PET-OMat-S (machine-learned potential) gives SnSi7C8 (Cm) (-4.5% uniaxial strain along [001], other dimensions held) an energy relative to the unstrained structure of 30.94 meV per atom and an axial stress under uniaxial loading (tensile positive) of -20.32 GPa. PBEsol predicts that a sheet of TiZr2S6 (-1.2% uniaxial strain in its plane, at right angles to a shortest lattice vector) has an energy relative to the unstrained structure of 1.298 meV per atom and a uniaxial membrane stress (negative in compression) of -0.943 N/m. PET-OMat-S+D3(BJ) (machine-learned potential) gives RuNiGe₂ (#31) (-2% biaxial strain in the (010) plane) an energy relative to the unstrained structure of 6.140 meV per atom and an average in-plane stress (tensile positive) of -3.418 GPa. PBE+D3(BJ) gives In2S3 (R-3m) (-1% uniaxial strain along [1-100]) an energy relative to the unstrained structure of 0.678 meV per atom and an axial stress under uniaxial loading (tensile positive) of -0.963 GPa. revPBE+D3(BJ) predicts that natrite (Na₂CO₃) (+3.6% biaxial strain in the (100) plane, other dimensions held) has an energy relative to the unstrained structure of 10.99 meV per atom and an average in-plane stress (tensile positive) of 3.893 GPa. PET-OMAD-S (machine-learned potential) gives Ti₄MoN₅ (#166) (-1.5% uniaxial strain along [0001]) an energy relative to the unstrained structure of 1.521 meV per atom and an axial stress under uniaxial loading (tensile positive) of -3.531 GPa. PBEsol predicts that Ge₅SiN₈ (#6) (-1% uniaxial strain along [010]) has an energy relative to the unstrained structure of 1.514 meV per atom and an axial stress under uniaxial loading (tensile positive) of -3.985 GPa. PET-MAD-S 1.6+D3(BJ) (machine-learned potential) predicts that SnSiO₄ (#3) (-1% biaxial strain in the (001) plane) has an energy relative to the unstrained structure of 0.428 meV per atom and an average in-plane stress (tensile positive) of -0.486 GPa.